- Hf2(CN2)N2 (P-3m1): HSE06 calculated minimum vertical gap between the valence and conduction bands 3.90 eV
- Ca3NiV12O32 (#12): r²SCAN+U ΔH_f -2.5 eV per atom